1. Ce7In3O2 in I4/mmm: r2SCAN formation energy -1.31 eV/atom